HfCu3S4 (I-42m) | r²SCAN | theoretical density 5.356 g/cm^3 | mean nearest-neighbour distance 2.308 Å | lattice constant a 5.350 Å | c lattice constant 10.77 Å | mean distance d_avg of the 4 nearest atoms from the Hf site 2.408 Å
LaNi2Mg (R-3m) | SevenNet-l3i5 (machine-learned potential) | Hill-averaged shear modulus GH 23.52 GPa | modulus of elasticity (Hill average) 62.14 GPa | elastic stiffness coefficient c11 112.5 GPa | elastic stiffness coefficient c12 68.82 GPa | elastic stiffness coefficient c13 31.19 GPa | elastic stiffness coefficient c33 68.05 GPa
FrYSe2 (R-3m, No. 166), uniaxially strained by -0.8% along [11-20] | ωB97X | calculated minimum direct band gap 7.106 eV
In3Al2N3As2 (R3m), at 1.5 GPa | LDA | N(E) within ~0.2 eV of EF 0.181 states/eV per atom
Au4SnPbSb4 (C2/m, No. 12) | optPBE-vdW | N(E) within ~0.4 eV of EF 0.483 states/eV per atom
HfZrSi (P4/nmm, No. 129), fixed HfTiSi cell | HSE06 | min. optical phonon freq. at Γ (imag. as negative) 110.4 cm⁻¹
AuAgIn2 (Pm, No. 6) | HSEsol | calculated bandgap 0.00 eV
KBr2Cl (R-3m, No. 166) | PBEsol | mixing energy relative to KBr3 and KCl3 in the R-3m structure 60.77 meV per atom
NaNbS2 (P63/mmc, No. 194) | PBEsol | theoretical density 4.279 g/cm^3 | mean nearest-neighbour distance 2.562 Å | lattice constant a 3.374 Å | c lattice constant 14.17 Å | mean distance d_avg of the 6 nearest atoms from the S site 2.639 Å [observed: a = 3.336, c = 14.52 Å]
La4Ti3O12 (R-3, No. 148), +1.5% (0001) biaxial strain | PET-OMAD-S (machine-learned potential) (remark: doubtful: the cells may differ in a second way, such as a distortion that only some of them made, so their differences needn't come from the stated change) | strain energy 31.40 meV per atom | average in-plane stress (tensile positive) 0.612 GPa
BeHgGeTe4 (I-4, No. 82) | HSE06 | cell volume per atom 30.4 Å3/atom
NaZn2AlTe4 (I-42m, No. 121) | optPBE-vdW | directional harmonic mean hole mass ⟨1/mh*⟩⁻¹ 0.285 m_e | Hill-averaged shear modulus GH 11.81 GPa | modulus of elasticity (Hill average) 31.77 GPa | elastic stiffness coefficient c11 46.97 GPa | elastic stiffness coefficient c12 27.49 GPa